| compound | space group | system | functional | remark | result |
|---|---|---|---|---|---|
| quartz (silica) | P3221 | point defect B_O | r2SCAN | this charge state isn't settled | distance from the B atom to its nearest neighbour, O (charge +3) 1.47 Å; displacement of the B atom from the lattice site (charge +3) 3.27 Å; distance from the B atom to its nearest neighbour, O (charge +1) 1.35 Å; displacement of the B atom from the lattice site (charge +1) 0.67 Å; distance from the B atom to its nearest neighbour, Si (charge 0) 1.92 Å; displacement of the B atom from the lattice site (charge 0) 0.33 Å |
| adsorbed O atom on suspended monolayer GeS with the puckered, black-phosphorus-like structure | - | - | dielectric-dependent range-separated hybrid r²SCAN | the same atoms are lower as another defect; one charge is never the lowest in HSE06 (negative U); such values missed their lab check | transition level above valence band (0/-1) 2.83 eV; transition level below conduction band (0/-1) 0.63 eV; transition level relative to the vacuum level (0/-1) -3.31 eV |
| polar orthorhombic (Pca21) Hf0.5Zr0.5O2 with Ta on 3.12% of the cation sites and N on 1.56% of the anion sites | - | zero external stress, one special quasi-random Zr16Hf15TaO63N cell, domain-wall-free switching with interchange of the spacer and polar layers | HSE06 on r²SCAN+rVV10 geometries | another path to the same state is lower | calculated band gap (at the transition state) 5.35 eV |
| asymmetric grain boundary in FeB-type TiSi with boundary planes (-1 -2 1) and (-3 -2 5) and a misorientation angle of 94° | - | - | r²SCAN + Landauer transport | this method missed its lab check on pure metals' clean boundaries | specific resistance 6.22 fΩ m²; mean electron reflection probability (incident from the (-1 -2 1) grain) 60.1 %; mean electron reflection probability (incident from the (-3 -2 5) grain) 59.7 %; Landauer conductance per area 0.09636 ×10¹⁵ S/m² |
| amorphous InGaZnO4 | - | In atom (with a share of the trapped electrons; neighbours O at 2.12, 2.18, 2.19 and 2.27 Å; nearest metal Ga at 2.69 Å; 5.23 Å from the defect) at interstitial H (charge -1; as a hydroxyl; nearest metals Ga at 2.4 Å, Zn at 2.7 Å, In at 2.7 Å, Ga at 2.9 Å and Ga at 3.0 Å) | r2SCAN | a learned potential made the glass; metals trap two of the electrons, and in HSE06 such forms are almost never as stable as charge +1; includes a lasting rearrangement of the glass | gain of s electrons in the atom's sphere (relative to the same atom without the defect) 0.08 |
| H-covered Ru(0001) (θ = 1 ML, fcc sites) | - | O atom (in C3H2CoNO4; bonded to N, and to 2 Ru of the surface) of reacted Co(CO)3(NO) (turned into C3HCoNO4 (with H from the slab, on H and Ru)), adsorbed at a surface density of 0.99 × 10¹⁴ per cm² | r²SCAN ΔSCF on r²SCAN+rVV10 geometries | not checked against measurements; other products may be lower | core-level O 1s binding-energy shift (relative to O bonded to N in gaseous Co(CO)3(NO), after adding the adsorbate-free surface's work function) -4.13 eV; initial-state part of the O 1s shift (relative to O bonded to N in gaseous Co(CO)3(NO), after adding the adsorbate-free surface's work function) -1.32 eV; final-state (screening) part of the O 1s shift (relative to O bonded to N in gaseous Co(CO)3(NO), after adding the adsorbate-free surface's work function) -2.81 eV |
| NCCN* dissociation to 2 CN* on Ir(111) | - | - | harmonic transition-state theory on RPBE//rev-vdW-DF2 | - | log10 of the forward rate constant in s⁻¹ (200 °C) 2.3; log10 of the forward rate constant in s⁻¹ (300 °C) 4.1; log10 of the forward rate constant in s⁻¹ (400 °C) 5.4; log10 of the backward rate constant in s⁻¹ (300 °C, per site at unit coverages) 0.2 |
| NbCl5 on Si(100)-(2×1) with each dimer atom capped by a single Cl | - | associative (non-dissociative) adsorption at 0.85 nm⁻² | HSE06-D3//r²SCAN+rVV10 | not checked against measurements | adsorption energy (negative if bound) -0.49 eV |
| monoclinic-phase HfO2(-111) without adsorbates | - | one impact of a neutral 5 eV H atom, incident along the normal, aimed at a point 0.1 Å from the highest Hf atom, on a line that passes 1.69 Å from O at the top and 0.10 Å from Hf 0.9 Å below the top, slab at 0 K, at the moment of the greatest force on the projectile | r²SCAN molecular dynamics | one trajectory, not a mean | force on the projectile 20.5 eV/Å; distance from the projectile to the nearest Hf atom 1.25 Å; depth of the projectile (below the host's highest atom, negative above it) -0.34 Å; kinetic energy of the projectile 0.06 eV |
| Si–N bond cleavage by HF together with H3O⁺ in the silicon nitride cluster model Si(NH2)F2-NH2 in aqueous solution | - | 3 additional explicit water molecules, 1 M preassociated etchant, associative pathway | ωB97M-V/SMD//B3LYP-D4 | this method missed its lab check; ωB97M-V's Si-N barriers are far below those from measured etch rates | Gibbs energy barrier at 25 °C (largest rise from the reactants or any minimum reached first) 76.2 kJ/mol; log10 of the Eyring rate per bond in s⁻¹ (25 °C, 1 mol/L of preassociated etchant) -0.5 |
| zinc telluride | - | point defect Cr_i | r²SCAN+rVV10 with HSE06 band edges | a lower state may be missing; the guest may have taken a host atom's site | zero phonon line (hole capture at charge 0) 1.68 eV; relaxation energy (hole capture at charge 0) 1.07 eV; emission width at 300 K (hole capture at charge 0) 0.56 eV |
| gas-phase dissociation SeMe(CF3)⁻ (in loosely held pieces) → Se(CF3)⁻ + CH3 | - | - | ωB97M-V//ωB97X-D3(BJ) | not checked against measurements | dissociation energy at 0 K 0.10 eV |
| reaction RhCp(CO)2(g) + 19/4 H2O2(g) → Rh(s) + 3/4 CpH(g) + 13/4 CO2(g) + 5 H2O(g) | - | - | ωB97M-V with measured sublimation enthalpies | this method missed its lab check | reaction enthalpy at 298 K -16.67 eV |
| cubic silicon carbide | F-43m | As_C at the ESF on the (111) plane, q = +1 | r2SCAN | not checked against measurements | segregation energy (on the site nearest the fault plane, negative if bound, from the side of the polar fault on which the guest's energy is lower) 0.077 eV; segregation energy (on the lowest site near the fault, negative if bound, from the side of the polar fault on which the guest's energy is lower) 0.015 eV |
| isolated slab with 3 metal-atom layers built from bulk P21/c ZrO2 in the (010) orientation | - | adsorbate-free | HSE06 on r²SCAN+rVV10 geometries | not checked against measurements; it may have no barrier to the lower form; only metastable; the k-mesh can miss a band edge | electron affinity (from the bulk band edge, mean of both faces) 3.70 eV |
| gaseous ZnEt2(thf) | - | name: diethyl(tetrahydrofuran)zinc | PBE0-D3(BJ)//ωB97X-D3(BJ) | not checked against measurements; the ion is at best metastable; a dipole-bound anion wouldn't show in this basis | adiabatic electron affinity (the anion is in loosely held pieces) -0.41 eV |